Relaxed structures from a DFT study of a free-standing 1.19 nm thick (101) film of MoSi2 (I4/mmm); 12 atomic layers, both faces Si-terminated and cut 0.99 Å above the next Mo layer, with 7.4 F atoms/nm² adsorbed in an ordered layer on the top face

They can include metastable forms, forms that only their symmetry keeps from distorting, and reference structures, such as a clean host or a free molecule. Many lattices were held, and may come from another functional.

A film (1 F, 4 Mo and 8 Si atoms), relaxed in PBEsol:
13
Lattice="3.2033 0 0 1.6017 4.2253 0 0 0 25.9" pbc="T T F"
Si 3.169 1.345 7.653
Mo 3.169 3.809 8.556
Si 1.567 2.046 9.444
Si 3.169 0.223 10.419
Mo 3.169 2.649 11.459
Si 1.567 0.855 12.407
Si 1.567 3.252 13.381
Mo 3.169 1.459 14.39
Si 3.169 3.897 15.375
Si 1.567 2.091 16.318
Mo 3.169 0.31 17.292
Si 3.169 2.851 18.103
F 3.169 1.653 19.288

A film (1 F, 4 Mo and 8 Si atoms), relaxed in r2SCAN:
13
Lattice="3.2033 0 0 1.6017 4.2253 0 0 0 25.9" pbc="T T F"
Si 3.169 1.36 7.632
Mo 3.169 3.818 8.534
Si 1.567 2.053 9.426
Si 3.169 0.23 10.407
Mo 3.169 2.652 11.448
Si 1.567 0.853 12.404
Si 1.567 3.247 13.379
Mo 3.169 1.45 14.392
Si 3.169 3.885 15.385
Si 1.567 2.078 16.335
Mo 3.169 0.292 17.303
Si 3.169 2.837 18.117
F 3.169 1.685 19.321
